Computed values

When O penetration into Ir(111) (1.7 O atoms per nm², from the lowest-energy adsorption site to the lowest-energy subsurface site at depth ≤ 2.15 Å) is calculated with BEEF-vdW on rescaled rev-vdW-DF2 geometries, the overall activation energy (no ZPE) is 2.93 eV.
When the etch step (*NH)(*O)2SiF + HF(g) + H2O(g) → (*NH)(*O)SiF2 + *OH + H2O(g) (HF breaking the Si-O back bond, with H2O as the proton's relay; NH in place of one of the site's O neighbours) on low-cristobalite SiO2(101) carrying 4.9 single silanol (≡Si–OH) sites per nm² (computational cell spanning 1.63 nm² in the surface plane) is calculated with HSE06-D3(BJ)//r2SCAN+rVV10 with a CCSD(T) cluster correction (remark: r2SCAN+rVV10 missed its lab check on barriers; a better way to the gas may need less), the largest forward energy span between any two states of the reaction profile, including desorption is 1.35 eV.
When H penetration into Mo(110) (1.8 H atoms/nm², from the lowest-energy site within 2.15 Å below the surface to the lowest-energy site at a depth of 2.15–4.3 Å) is calculated with r2SCAN+rVV10 on rescaled rev-vdW-DF2 geometries, the overall activation energy (no ZPE) is 0.26 eV.
When the etch step (*Si)SiH2F → *SiF + SiH2(g) (SiH2 leaving) on Si(111) terminated with one H per outermost Si atom (simulation cell with a 1.15 nm² cross-section parallel to the surface) is calculated with rev-vdW-DF2//r2SCAN+rVV10 (remark: r2SCAN+rVV10 missed its lab check on barriers; a structure isn't fully relaxed; the products lie above the transition state; the saddle covers only part of the step), the effective activation energy Ea,eff (largest uphill climb from any state to a later one, desorption included) is 2.83 eV.
We ran r2SCAN+rVV10 on the etch step *CuCl + *Cl → CuCl2(g) (the Cu is an adatom, and takes Cl from the terrace) on Cu(111) with 4.6 Cl per nm² on its terrace (0.88 nm² cell) (remark: not checked against measurements; the open-shell product is less sure) and found that its effective activation energy Ea,eff (largest uphill climb from any state to a later one, desorption included) is 3.47 eV.
We ran r2SCAN+rVV10 on rescaled rev-vdW-DF2 geometries on outward migration of nitrogen at Ru(0001) (areal density 1.7 N atoms/nm², from the strongest binding site no more than 2.15 Å below the surface to the strongest one on it) and found that its overall activation energy (no ZPE) is 0.57 eV.
When the ligand transfer Cl* + Zn(C2H5)2 → C2H5* + ZnCl(C2H5), which hands C2H5 to a top Hf atom (originally bonded to 4 O and 3 Cl) on chlorinated monoclinic HfO2(-111), with 9.2 Cl per nm² (1.31 nm² cell) is calculated with rev-vdW-DF2//r2SCAN+rVV10 (remark: r2SCAN+rVV10 missed its lab check on barriers; a lower path may exist; includes the strain of a crowded layer; the product has a lower form; the products lie above the transition state; the saddle covers only part of the step), the effective activation energy Ea,eff (largest uphill climb from any state to a later one, desorption included) is 1.29 eV.
When the etch step *ReCl4 + *Cl → ReCl5(g) (the Re is an adatom, and takes Cl from the terrace) on Re(0001) bearing 3.8 terrace Cl per nm² (simulation cell with a 1.05 nm² cross-section parallel to the surface) is calculated with rev-vdW-DF2//r2SCAN+rVV10 (remark: not checked against measurements; a higher saddle may lie on the way; the open-shell product is less sure), the effective activation energy Ea,eff (largest uphill climb from any state to a later one, desorption included) is 5.52 eV.